{"formula": "Ba2MgBi2 (110) surface", "sg": "Cmc21", "case": "t_film = 19.2 Å", "xc": "hybrid DFT (HSE06)", "ionization potential [eV]": 3.03}
{"formula": "beta-TeO3 (10-10) surface", "case": "t_film = 7.2 Å", "xc": "HISS", "ionization potential [eV]": 10.21}
{"formula": "ScBiO3 (100) surface", "sg": "Pnma", "case": "t_film = 11.7 Å", "xc": "DFT (r2SCAN)", "ionization potential [eV]": 5.73}
{"formula": "SnZnSe2", "sg": "P63mc", "case": "sheet, 3 layers", "xc": "r2SCAN-L", "remark": "doubtful", "ionization potential [eV]": 6.26}
{"formula": "Sn2OFBr (110) surface", "sg": "Cmme", "case": "t_film = 10.3 Å", "xc": "DFT (LDA)", "ionization potential [eV]": 5.43}
{"formula": "LiC2HO2 (010) surface", "sg": "P-1", "case": "t_film = 9.4 Å", "xc": "HSE12", "ionization potential [eV]": 7.62}
{"formula": "Cd6S2Se3Te (10-10) surface", "sg": "P31m", "case": "t_film = 6.4 Å", "xc": "DFT (r2SCAN)", "ionization potential [eV]": 6.00}
{"formula": "BaTiS4 (001) surface", "sg": "C2/c", "case": "t_film = 13.9 Å", "xc": "HISS", "ionization potential [eV]": 6.14}
{"formula": "ordered CaS0.8Se0.2 (010) surface", "sg": "C2/m", "case": "t_film = 8.0 Å", "xc": "PBEsol+D3", "ionization potential [eV]": 4.19}
{"formula": "ZrSn2Se6", "sg": "R-3", "case": "atomically thin sheet, 3-layer slab", "xc": "DFT (LDA)", "ionization potential [eV]": 6.20}
{"formula": "4H-SiC (10-10) surface", "sg": "P63mc", "case": "hydrogen-terminated film, 8.0 Å thick", "xc": "DFT-PBEsol", "ionization potential [eV]": 5.01}
{"formula": "PtSe2", "sg": "R-3m", "case": "atomically thin sheet, 2-layer slab", "xc": "r2SCAN+rVV10", "ionization potential [eV]": 5.56}
{"formula": "NaSO4 (001) surface", "sg": "P-1", "case": "t_film = 17.3 Å", "xc": "DFT (LDA)", "ionization potential [eV]": 7.17}
{"formula": "LiBeN (001) surface", "sg": "P21/c", "case": "t_film = 11.8 Å", "xc": "PBEsol+D3(BJ)", "ionization potential [eV]": 5.09}
{"formula": "KP (100) surface", "sg": "P212121", "case": "t_film = 6.0 Å", "xc": "MS-PBEl", "ionization potential [eV]": 2.56}
{"formula": "Ba3MgGe2 (010) surface", "sg": "Ibam", "case": "t_film = 15.3 Å", "xc": "HSE12+SOC", "ionization potential [eV]": 2.22}